MgSrGe₂O₆ [C2/c, no. 15], at 600 K / r2SCAN / lattice thermal conductivity κ_L in the a direction 2.9 W/m-K / b-axis lattice thermal conductivity 2.5 W/m-K / κ_L along c 3.1 W/m-K